DFT results

We ran r2SCAN meta-GGA on Ar trapped at a vacancy of C in WC (P-6m2) (Ar next to 6 W and 8 C) and found that its net Bader charge of argon is -0.47 e and its Ar Bader volume is 11.4 Å^3.